DFT results

## an N vacancy with added O near the interface of Al2O3 on GaN(0001), 0.9 Å into the GaN from interface 2, the N face, (000-1), of GaN against Al2O3
r2SCAN meta-GGA results
remark: one site in one model; a lower state of another sort isn't counted; not checked against measurements
binding energy of O in the p-type limit (EF at the GaN VBM, free-atom reference, positive if bound): 7.48 eV

## As dangling bond backed by one each of Al, Ga and In, with an O atom added, near the interface of Al2O3 on As-terminated In0.5Ga0.5As(001), 0.8 Å into the In0.5Ga0.5As from interface 2, the lower As-terminated (001) face of In0.5Ga0.5As against Al2O3
HSE06 hybrid DFT results
remark: one site in one model; the defect moves or rebonds away from this site; the site was built around H, so may be tight; a lower structure may be missing; the passivant also bonds to other atoms; not checked against measurements
Eb(O) at constant q = +1 (vs. free O atom, Eb > 0 means bound): 5.85 eV
binding energy of O in the p-type limit (EF at the In0.5Ga0.5As VBM, free-atom reference, positive if bound): 5.85 eV
energy released on binding a free O atom with the Fermi level in the middle of the In0.5Ga0.5As band gap: 5.85 eV

## Ga dangling bond (backed by three N) after O addition, near the Al2SiO5/GaN(0001) interface, 0.8 Å into the GaN from interface 1, the Ga face, (0001), of GaN against Al2SiO5
HISS results
remark: one site in one model; the site was built around H, so may be tight; a lower structure may be missing; the passivant also bonds to other atoms; includes a wider rearrangement of the stack; not checked against measurements
Eb(O) at constant q = 0 (vs. free O atom, Eb > 0 means bound): 4.75 eV
Eb(O) at constant q = -1 (vs. free O atom, Eb > 0 means bound): 7.76 eV
energy released on binding a free O atom with the Fermi level in the middle of the GaN band gap: 4.28 eV
E_bind(O) (isolated-atom reference, exothermic positive, EF = E_CBM of GaN): 7.69 eV

## Si dangling bond (backed by two N and one O) with added O near the interface of Si2N2O on Si(001), 3.4 Å into the amorphous Si2N2O from interface 2
HISS results
remark: one site in one model; the site was built around H, so may be tight; a lower structure may be missing; the passivant also bonds to other atoms; not checked against measurements
Eb(O) at constant q = -1 (vs. free O atom, Eb > 0 means bound): 8.11 eV
binding energy relative to an isolated O atom with the Fermi level at the Si valence band maximum (positive = bound): 4.26 eV
O binding energy with respect to the isolated atom, Fermi energy at the centre of the Si band gap (positive if binding is favourable): 5.66 eV
dissociation energy to release a free O atom with the Fermi level at the CBM of Si (positive if bound): 7.07 eV